Computed values

[PBEsol+D3] MgInAlTe4 (I-4): hole effective mass m_h* harmonically averaged over directions = 0.260 m₀
[MS0] AlVO4 (aluminum vanadate) (P2/c): mean atomic volume = 9.1 Å^3/atom
[EV93] ordered MgSe0.75Te0.25 (Cm) (remark: doubtful): hole effective mass m_h* harmonically averaged over directions = 0.693 m₀
[SevenNet-l3i5 (machine-learned potential)] Fe4Pd3Pt (C222): mean atomic volume = 13.8 Å^3/atom